At the r2SCAN+rVV10 level, a sheet of SnB2O3F2 (P31m) (2 layers) shows an energy of cleavage of 2.0 J m-2.